Computed values

## CaAu2Sn2 [#139]
r²SCAN results
remark: doubtful
lowest optical phonon at the zone centre (negative if imaginary): -41.10 cm⁻¹

## RbNa2H3 [#71], under uniaxial strain of +0.75% in the [001] direction
GGA-PBEsol results
lowest optical phonon at the zone centre (negative if imaginary): 73.42 cm⁻¹

## Mg2BiS [#166]
SevenNet-l3i5 (machine-learned potential) results
lowest optical phonon at the zone centre (negative if imaginary): 58.09 cm⁻¹

## RuWP2 [#194]
PET-OMat-S (machine-learned potential) results
lowest optical phonon at the zone centre (negative if imaginary): 93.02 cm⁻¹

## RaSr2Se3 [#164]
r²SCAN results
lowest optical phonon at the zone centre (negative if imaginary): 58.21 cm⁻¹
mean electronic relative permittivity: 4.712
long-wavelength refractive index (mean over directions): 2.171
birefringence (extraordinary less ordinary index): 0.013

## Hg4MgS5 [#160]
GGA-PBEsol results
lowest optical phonon at the zone centre (negative if imaginary): 19.47 cm⁻¹
lattice thermal conductivity across the c axis at 300 K: 2.195 W/(m K)

## MgSc2CSn [P4/mmm]
HSE results
lowest optical phonon at the zone centre (negative if imaginary): 140.4 cm⁻¹

## MnRuRhGe [F-43m]
GGA-PBEsol results
lowest optical phonon at the zone centre (negative if imaginary): 191.7 cm⁻¹

## Sr2Ni2Si5Ge [Amm2], at 4 GPa
MACE-MPA-0 (machine-learned potential) results
lowest optical phonon at the zone centre (negative if imaginary): 105.2 cm⁻¹

## B2 CoGa [Pm-3m], +3% biaxial strain in the (111) plane, other dimensions held
GGA-PBEsol results
lowest optical phonon at the zone centre (negative if imaginary): 199.2 cm⁻¹

## TiTe2 [#166]
rVV10 results
lowest optical phonon at the zone centre (negative if imaginary): 91.28 cm⁻¹

## Pb4SnSe2Te3 [#160]
GGA-PBEsol results
lowest optical phonon at the zone centre (negative if imaginary): 32.18 cm⁻¹

## Zr2ReRh [#123], fixed Zr2FeRh cell
MACE-MPA-0 (machine-learned potential) results
lowest optical phonon at the zone centre (negative if imaginary): 121.8 cm⁻¹

## Mg3ZnSe4 [#166]
GGA-PBEsol results
lowest optical phonon at the zone centre (negative if imaginary): 52.05 cm⁻¹

## BaSrCa2Sb2O [#107]
GGA-PBEsol results
lowest optical phonon at the zone centre (negative if imaginary): 64.17 cm⁻¹

## Rb5HBr3F [#8]
SevenNet-l3i5 (machine-learned potential) results
lowest optical phonon at the zone centre (negative if imaginary): 26.62 cm⁻¹

## N3SO2F [#9], P = 1 GPa
PET-OMAD-S+D3(BJ) (machine-learned potential) results
lowest optical phonon at the zone centre (negative if imaginary): 50.17 cm⁻¹

## Sr3FeNb2O9 [#164]
GGA-PBEsol results
lowest optical phonon at the zone centre (negative if imaginary): -52.83 cm⁻¹

## BeCuP [P63mc]
GGA-PBEsol results
lowest optical phonon at the zone centre (negative if imaginary): 37.78 cm⁻¹

## Rb2TlKH4 [#65]
rev-vdW-DF2 results
lowest optical phonon at the zone centre (negative if imaginary): -319.8 cm⁻¹

## Zn3Se2Te [#44], +3% (001) biaxial strain, out-of-plane dimension fixed
GGA-PBEsol results
lowest optical phonon at the zone centre (negative if imaginary): 61.52 cm⁻¹

## NiCu3 [Pmmm]
EAM (force field) results
lowest optical phonon at the zone centre (negative if imaginary): 115.8 cm⁻¹

## RbPtO6Cl [#149], under uniaxial strain of +1% in the [0001] direction, other dimensions fixed
r²SCAN results
lowest optical phonon at the zone centre (negative if imaginary): 63.39 cm⁻¹
mean electronic relative permittivity: 4.216
long-wavelength refractive index (mean over directions): 2.053
birefringence (extraordinary less ordinary index): -0.673

## Zn3CoN [#123]
GGA-PBEsol results
lowest optical phonon at the zone centre (negative if imaginary): -141.5 cm⁻¹

## GaAlB2P4 [Cm]
r²SCAN results
lowest optical phonon at the zone centre (negative if imaginary): 110.7 cm⁻¹

## Ca6ZrSe2S6 [#225]
r²SCAN results
lowest optical phonon at the zone centre (negative if imaginary): 98.12 cm⁻¹

## CaMgSbH [#129]
r²SCAN results
lowest optical phonon at the zone centre (negative if imaginary): 86.15 cm⁻¹

## Pb2ZnSn3Se6 [#12], fixed Pb2CdSn3Se6 cell
MACE-MPA-0 (machine-learned potential) results
lowest optical phonon at the zone centre (negative if imaginary): -85.93 cm⁻¹

## GeTe [#166]
r2SCAN+rVV10 results
lowest optical phonon at the zone centre (negative if imaginary): 52.26 cm⁻¹

## CsMgBeBr5 [#1]
GGA-PBEsol results
lowest optical phonon at the zone centre (negative if imaginary): 28.04 cm⁻¹
mean electronic relative permittivity: 3.004
long-wavelength refractive index (mean over directions): 1.733

## VPd2Pt [P4/mmm], -1.6% biaxial strain in the (100) plane
SevenNet-l3i5 (machine-learned potential) results
lowest optical phonon at the zone centre (negative if imaginary): 60.25 cm⁻¹

## CsY2TlSe4 [P-6m2], -1% uniaxial strain along [0001]
r²SCAN results
lowest optical phonon at the zone centre (negative if imaginary): 36.77 cm⁻¹
mean electronic relative permittivity: 5.946
long-wavelength refractive index (mean over directions): 2.438
birefringence (extraordinary less ordinary index): -0.083